First-principles data

When the neutral niobium vacancy in NbHfN₂ [P3̄m1] (32-atom supercell, referenced to the pure elements) is calculated with MACE-MPA-0 (machine-learned potential), the formation enthalpy is 2.26 eV.
We ran PBE on the neutral hydrogen interstitial in rutile RuO₂ (in the oxygen-rich limit, using a cell of 24 atoms) (remark: doubtful: it includes the strain energy of another functional's geometry) and found that its formation enthalpy is 0.01 eV.
When a neutral In vacancy (site 2 of 3) in In3AlO6 [R3] (40-atom cell, from the pure elements) is calculated with PBEsol, the formation enthalpy is 8.26 eV.
We ran LDA on the neutral titanium vacancy in delta-TiH₂ [Fm3̄m] (in the hydrogen-rich limit, using a cell of 48 atoms) (remark: doubtful: it includes the strain energy of another functional's geometry) and found that its formation enthalpy is 0.53 eV.
We ran WC on a neutral germanium-on-silicon antisite (site 1 of 3) in SnSiGe₂ [P1] (24-atom supercell, referenced to the pure elements) (remark: doubtful: it includes the strain energy of another functional's geometry) and found that its formation enthalpy is 0.05 eV.
When a neutral Cs vacancy in CsAgF3 [I4/mcm] (30-atom cell, from the pure elements) is calculated with PET-OMat-S (machine-learned potential), the formation enthalpy is 4.84 eV.
When a neutral gallium-on-phosphorus antisite in Ga₄As₃P [P4̄3m] (32-atom supercell, referenced to the pure elements) is calculated with SevenNet-l3i5 (machine-learned potential), the formation enthalpy is 1.57 eV.
We ran LDA on the neutral nitrogen vacancy (next to 4 Al) in Al₂Ga₂InN₅ [Cm] (30-atom supercell, referenced to the pure elements) (remark: doubtful: it includes the strain energy of another functional's geometry) and found that its formation enthalpy is 5.81 eV.
When a neutral lithium-on-niobium antisite in BiNbLi₂O₆ [R3] (40-atom supercell, referenced to the pure elements) is calculated with PBEsol, the formation enthalpy is 11.36 eV.
When a neutral Ta interstitial in TaSi5Ge6 [P-4m2] (24-atom cell, from the pure elements) is calculated with PBE (remark: doubtful: it includes the strain energy of another functional's geometry), the formation enthalpy is -0.16 eV.
We ran r²SCAN on a neutral Zn vacancy in ZnO [F-43m] (32-atom cell, O-rich) (remark: doubtful) and found that its formation enthalpy is 2.81 eV.
We ran PET-OMat-S (machine-learned potential) on a neutral Cl vacancy (site 2 of 2) in K4Na4AsPCl2 [Pm] (24-atom cell, from the pure elements) and found that its formation enthalpy is 4.16 eV.
When a neutral Sc vacancy in ScAl3O6 [R3] (40-atom cell, from the pure elements) is calculated with PBEsol, the formation enthalpy is 12.92 eV.
When a neutral silicon-on-germanium antisite in SnGeSiN₄ [P2₁/m] (28-atom supercell, referenced to the pure elements) is calculated with PET-OMat-S+D3(BJ) (machine-learned potential), the formation enthalpy is -2.34 eV.
When the neutral oxygen interstitial in W₃NbS₂Se₆ [P1] (24-atom supercell, referenced to the pure elements) is calculated with PBE+D3(BJ), the formation enthalpy is -0.09 eV.
We ran rVV10 on a neutral Ga-on-Al antisite in InGaAlAs3 [P3m1] (24-atom cell, from the pure elements) (remark: doubtful: it includes the strain energy of another functional's geometry) and found that its formation enthalpy is 0.38 eV.